Cu (copper) in Fm$\bar{3}$m, molybdenum impurity atom on the (111) facet, unreconstructed, with the A step (close-packed, with a square microfacet), on the vicinal (557) surface with terraces 12.4 Å wide, one Mo per 7.6 Å of step, with Mo in place of a top-layer Cu atom in the terrace's middle by RPBE on rescaled PBEsol geometries (remark: relaxed with another moment than this method's) => local magnetic moment on Mo 1.7 Bohr magnetons